{"formula": "Co7Ir", "sg": "P-6m2", "case": "(30-31) surface", "xc": "DFT-r2SCAN", "surface energy per unit area [J/m²]": 2.48}
{"formula": "TlPdF6", "sg": "P-1", "xc": "DFT-HSE06", "birefringence Δn (λ = 193 nm, HSE06 bands)": 0.849, "HSE06 refractive index at 193 nm": 1.94}